First-principles data

## Ruddlesden-Popper Ca3Ti2O7, (001) film at +2% biaxial strain, space group Cmc21, the ideal Ruddlesden-Popper cell's axes a ≤ b
PBEsol on r2SCAN+rVV10 geometries results
remark: not checked against measurements
mean Born effective charge of O along a: -2.80 e
mean Born effective charge of O along b: -2.80 e
mean Born effective charge of O along c: -2.75 e

## Ruddlesden-Popper phase Sr2TiO4, (001) film at -0.5% biaxial strain, space group I4/mmm, the ideal Ruddlesden-Popper cell's axes a ≤ b
PBEsol on r2SCAN+rVV10 geometries results
remark: not checked against measurements
mean Born effective charge of O along a: -2.96 e
mean Born effective charge of O along b: -2.96 e
mean Born effective charge of O along c: -2.63 e

## TiO2 in the rutile structure with Zr occupying 1 of the Ti sites in 8 formula units, (110) film clamped to the lattice of SnO2, space group Cm, the ideal rutile cell's axes a ≤ b
PBEsol on r2SCAN+rVV10 geometries results
remark: not checked against measurements; functionals give different space groups; for one orientation of the dopants
mean Born effective charge of O along a: -2.85 e
mean Born effective charge of O along b: -2.85 e
mean Born effective charge of O along c: -3.23 e

## anatase TiO2 with 1 Zr for Ti in 8 formula units, (001) film at +2% biaxial strain, space group P2, the ideal anatase cell's axes a ≤ b
PBEsol on r2SCAN+rVV10 geometries results
remark: not checked against measurements
mean Born effective charge of O along a: -3.09 e
mean Born effective charge of O along b: -3.09 e
mean Born effective charge of O along c: -2.85 e